DFT results

AgInAsCl [I2$_1$2$_1$2$_1$]
functional: r2SCAN
calculated lowest direct bandgap: 0.801 eV

AlInGa2O6 [P-3m1]
functional: PBE
conduction-band effective mass: 0.23 m0

HfTi3O8 [Cm], +2.4% biaxial strain in the (010) plane
functional: GFN1-xTB (tight binding)
cell volume per atom: 11.6 Å³/atom

PbCdS$_2$ [R3m]
functional: PBE
directional harmonic mean hole mass ⟨1/m$_h$*⟩⁻¹: 0.980 m0

Zr$_2$CSi [Pmmn]
functional: LAK
remark: doubtful: it includes the strain energy of another functional's geometry
E$_f$: -0.66 eV/atom

LiCrMn$_3$O$_8$ [P-1]
functional: PET-OMat-S (machine-learned potential)
cell volume per atom: 11.6 Å³/atom

ordered Al$_{0.25}$In$_{0.75}$P [P-43m]
functional: PBEsol
cell volume per atom: 24.4 Å³/atom

Sr$_2$BiNbO$_6$ [I4/m], at 7.5 GPa
functional: PBEsol
a-axis length: 5.724 Å
lattice constant c: 8.469 Å
volumetric mass density: 6.860 g/cm3
average nearest-neighbor distance: 2.109 Å
distance from strontium to the closest atom in its first coordination shell: 2.535 Å
distance from Sr to its farthest first-shell neighbor: 2.535 Å

Si$_7$Ge$_4$Sn$_3$ [Cm], +1.2% biaxial strain in the (010) plane
functional: PBE
E$_{strain}$: 3.065 meV per atom
average in-plane normal stress (+ tensile, − compressive): 1.719 GPa

TeI, two-dimensional (2D) nanosheet
functional: PBEsol
a-axis length: 8.101 Å
b-axis lattice constant: 9.753 Å
average nearest-neighbor distance: 2.891 Å
vertical height h between the lowest and highest atoms: 4.570 Å
distance from iodine to the closest atom in its first coordination shell: 2.775 Å
distance from I to its farthest first-shell neighbor: 3.544 Å

InS, two-dimensional (2D) nanosheet, +4.5% uniaxial strain along a shortest lattice vector
functional: r²SCAN+D3(BJ)
electron affinity (EA): 4.49 eV

K$_3$ClBr$_2$ [P-6m2], P-6m2 order with 19% unlike pairs
functional: HSE06@PBE
calculated bandgap energy: 5.52 eV